Calculated properties

Crystal & Theory & ZPE correction (permeation TS minus free-gas reference) [eV] \\
\hline
one H₂O molecule on a free-standing h-BN monolayer with a four-atom, N-centred triangular pore, each of the 6 pore-edge atoms saturated by one H & r2SCAN+rVV10 & 0.117 \\